Calculated properties

Within r²SCAN, interstitial O near the interfaces of SiO2 on 4H-SiC(0001) and (000-1) (0.3 Å into 4H-SiC from interface 1, Si face (0001) of 4H-SiC against SiO2, bonded to 1 C + 1 Si at charge 0 and to 2 Si at charge -2) (remark: one site in one model; one charge is only metastable; its rebonding leaves an atom further out short of a bond; the same calculation in HSE06 missed its lab check) is found to have a (0/-1) charge transition level above the VBM of 4H-SiC of 2.66 eV.